At the r2SCAN level, Y2ErLi3Se6 (#12) shows an energy spacing of the two uppermost valence bands of 0.01 eV. According to HSE06, NaMgNiIO6 (P312) has a theoretical band gap E_g of 3.80 eV. According to r2SCAN, Pd2Au3Sn2 (C2/m) has a number of 4d electrons per palladium atom in filled states of 9.4, an occupied Pd 4d band centre relative to E_F of -3.05 eV, a number of 5d electrons per gold atom in filled states of 9.7, an occupied Au 5d band centre relative to E_F of -4.50 eV, a number of 5s electrons per tin atom in filled states of 1.5 and an occupied Sn 5s band centre relative to E_F of -7.43 eV. According to r2SCAN, K4OF2 (#55) has a theoretical band gap E_g of 2.31 eV.